formula; space group; functional; remark; a-axis electron mean free path at 295 K, ρλ/ρ_ph [nm]; electron mean free path in the c direction at 295 K, as the ρλ product over the electron-phonon resistivity [nm]; a-axis electron mean free path at 295 K (current-weighted average) [nm]; λ_e along c (current-weighted, T = 295 K) [nm]
dihafnium silicide; I4/mcm, #140; r2SCAN + SOC + Boltzmann transport; the same calculation in r2SCAN missed its lab check; 9.35; 8.55; 10.8; 10.1